The ligand transfer F* + SiCl2(CH3)2 → Cl* + SiFCl(CH3)2, which hands Cl to a top Si atom (originally bonded to 3 O and 1 F) on amorphous SiO2 with 4.1 F per nm² (1.45 nm² cell) was studied in ωB97M-V//r²SCAN+rVV10 (remark: r2SCAN+rVV10 missed its lab check on barriers; one patch of a glass that a learned potential made), where its activation barrier (from the adsorbed state) equals 1.91 eV, its transition-state energy (relative to the separated reactants) equals 1.32 eV, its reverse barrier (from the adsorbed products) equals 1.52 eV and its overall barrier (largest rise from any state to a later one, desorption included) equals 1.91 eV.
Within transition-state theory on optB88-vdW//r²SCAN+rVV10, tetrakis(dimethylamido)molybdenum adsorbed on a full inhibitor layer of butanethiol (bound by BuSH → C4H9S* + ½ H2; 5.6 per nm²) on bare TiN(100) surface (1.78 nm² supercell) (remark: not checked against measurements; the reference layer relaxed to a lower form; with estimated vibrations) is found to have a log10 of the rate constant of molecular desorption in s⁻¹ (150 °C) of 10.3, a log10 of the rate constant of molecular desorption in s⁻¹ (250 °C) of 11.9 and a log10 of the rate constant of molecular desorption in s⁻¹ (350 °C) of 13.0.
gaseous SiCpH3⁺ (doublet, cation of: (cyclopentadienyl)silane) was studied in ωB97X-D3(BJ), where its Hirshfeld charge on the Si atom equals 0.41 e, its Hirshfeld charge on the cyclopentadienyl ligand equals 0.72 e, its Hirshfeld charge on each lone H on the central Si equals -0.04 e, its Hirshfeld spin population on the Si atom equals 0.01, its Hirshfeld spin population on the cyclopentadienyl ligand equals 0.97 and its Hirshfeld spin population on each lone H on the central Si equals 0.
a V_O filled by two H in amorphous In-Ga-Zn-O, In:Ga:Zn = 1:1:4 (6 sites able to capture electrons sampled, E_F − E_CBM = 0) was studied in DFT-HSE06 (remark: a learned potential made the glass; not checked against measurements), where its share of sites whose stable charge is +2 equals 100 %.
Within rev-vdW-DF2//r²SCAN+rVV10, XeF2 on an initially clean (110) surface of InP (coverage 0.68 per nm², reacted: split into Xe (unbound), F (on P) and F (on In), 2 Xe-F bonds opened) (remark: the same calculation in r2SCAN+rVV10 missed its lab check; other products may be lower) is found to have a reactive adsorption energy from the gas (negative if exothermic) of -4.67 eV.
the gas-phase reaction Mo(CO)5 + SiH3NHSiH3 → MoH(N(SiH3)2)(CO)5 (second reactant: a molecular model of an imide bridge; surface modeled: silicon nitride) was studied in r²SCAN-D4//ωB97X-D3(BJ) (remark: not checked against measurements), where its activation enthalpy at 298 K (from separated reactants, singlet path) equals 78.2 kJ/mol.
Within HSE06 ΔSCF on r²SCAN geometries, an O atom (neighbours Ga at 1.84 Å (which has 3 O), Zn at 1.90 Å (4 O), In at 2.14 Å (5 O); 2.23 Å from the defect) at an O vacancy holding two H (charge 0; as two H on metals; the missing O was bonded to 2 In and 2 Ga; nearest metals Ga at 1.7 Å, Ga at 2.2 Å, In at 2.4 Å, In at 2.4 Å and Zn at 3.6 Å) in a-InGaZnO (In:Ga:Zn = 4:2:3) (remark: not checked against measurements; a learned potential made the glass) is found to have a core-level O 1s binding-energy shift (relative to its element's mean in the defect-free film) of 0.04 eV.
Within rev-vdW-DF2 with HSE06 band edges, a B atom occupying an O lattice site in ferroelectric orthorhombic HfO2 (Wyckoff 4a site with 3 Hf + 1 O neighbours, mean distance 2.21 Å, chemical potentials set to the elemental phases) (remark: an unsure finite-size correction; not checked against measurements) is found to have a formation energy with Fermi level in mid gap of 6.77 eV and a most stable charge with Fermi level in mid gap of 5 e.